DFT results

Task: estimate the LDA result for Al_Si (next to 1 Co, 6 Ni and 6 Si) in CoNi3Si4 (R3) (with 6.25% aluminum) (remark: doubtful: the average over energy may be far from the value at the Fermi level itself, and can even change the other way).
Answer: density of states within about 0.4 eV of the Fermi energy 0.345 states/eV per atom